harmonic transition-state theory on r2SCAN+rVV10//rev-vdW-DF2 predicts that the reaction cyclo[CH(SiCl3)CHCHCHCH]* → (Cp)* + SiCl3* on Si-terminated ZrSi2(021) (axes c < a < b) (remark: the same calculation in rev-vdW-DF2 missed its lab check on barriers) has a log10 of the forward rate constant in s⁻¹ at 200 °C of -7.3, a log10 of the forward rate constant in s⁻¹ at 300 °C of -3.5, a log10 of the forward rate constant in s⁻¹ at 400 °C of -0.8, a common logarithm of the rate constant of the back reaction in s⁻¹ per site, at 300 °C and unit coverages of -8.5 and a log10 of the reaction probability per gas-surface collision at 300 °C of -8.3.

binary-encounter-Bethe (BEB) theory on G0W0 levels//ωB97X-D3(BJ) predicts that gaseous SiCl2(NEtMe) (name: dichloro(ethylmethylamido)silicon) (remark: not checked against measurements) has a total cross section for ionization by electron impact at 10 eV of 0.282 Å², a total cross section for ionization by electron impact at 12 eV of 0.818 Å², a total cross section for ionization by electron impact at 15 eV of 3.05 Å², a total cross section for ionization by electron impact at 20 eV of 7.94 Å², a total cross section for ionization by electron impact at 30 eV of 14.8 Å² and a total cross section for ionization by electron impact at 50 eV of 20.2 Å².

harmonic transition-state theory on r2SCAN+rVV10//rev-vdW-DF2 gives CH3NCH* → CH3N* + CH* on Si/Ti-terminated Ti5Si3(0001) (remark: the same calculation in rev-vdW-DF2 missed its lab check on barriers; run without spin, with rev-vdW-DF2's change with spin added; the program warned about an electronic state) a log10 of the forward rate constant in s⁻¹ at 200 °C of 2.0, a log10 of the forward rate constant in s⁻¹ at 300 °C of 4.0, a log10 of the forward rate constant in s⁻¹ at 400 °C of 5.4 and a common logarithm of the rate constant of the back reaction in s⁻¹ per site, at 300 °C and unit coverages of -8.3.

r2SCAN+rVV10 gives polar orthorhombic ZrO2 (space group Pca2₁) ((101) film, biaxial strain ε = -1%, uniform switching, tetragonal pathway) (remark: not checked against measurements) an activation barrier for ferroelectric switching of 46.3 meV per formula unit, a ½ΔP on switching, c-axis component of 56.2 μC/cm² and a projection of the spontaneous electric polarisation onto the film normal of 40.9 μC/cm².